Simulation summary

Si0.46875Ge0.5Sn0.03125/Si0.28125Ge0.71875 on Si0.28125Ge0.71875(110) was studied in HSE06+SOC, where its conduction band offset of Si0.28125Ge0.71875 with respect to Si0.46875Ge0.5Sn0.03125 equals 0.106 eV, its valence band offset of Si0.46875Ge0.5Sn0.03125 with respect to Si0.28125Ge0.71875 equals -0.092 eV, its theoretical band gap of Si0.46875Ge0.5Sn0.03125 equals 0.934 eV and its theoretical band gap of Si0.28125Ge0.71875 equals 0.948 eV. Within HSE06+SOC, the AlGaAs (Al fraction 0.8125)/InAlP (In fraction 0.625) heterojunction on a (001) In0.625Al0.375P substrate is found to have a conduction band offset of In0.625Al0.375P with respect to Al0.8125Ga0.1875As of 0.104 eV, a valence band offset of Al0.8125Ga0.1875As with respect to In0.625Al0.375P of 0.256 eV, a theoretical band gap of Al0.8125Ga0.1875As of 1.882 eV and a theoretical band gap of In0.625Al0.375P of 2.241 eV. the zinc oxide/MgZnO (Mg fraction 0.125) heterojunction on a (0001) Mg0.1875Zn0.8125O substrate was studied in HSE06+SOC, where its conduction band offset of Mg0.125Zn0.875O with respect to ZnO equals 0.169 eV, its theoretical band gap of ZnO equals 2.472 eV and its theoretical band gap of Mg0.125Zn0.875O equals 2.743 eV. the InGaSb (In fraction 0.1875)/InAlSb (In fraction 0.4375) heterojunction on a (001) In0.375Ga0.625Sb substrate was studied in HSE06+SOC, where its conduction band offset of In0.4375Al0.5625Sb with respect to In0.1875Ga0.8125Sb equals 0.660 eV, its valence band offset of In0.1875Ga0.8125Sb with respect to In0.4375Al0.5625Sb equals 0.277 eV, its theoretical band gap of In0.1875Ga0.8125Sb equals 0.209 eV and its theoretical band gap of In0.4375Al0.5625Sb equals 1.146 eV.